DFT results

Li2SrO2 (Pnma) by HSE06 => theoretical minimum vertical gap between the valence and conduction bands 5.75 eV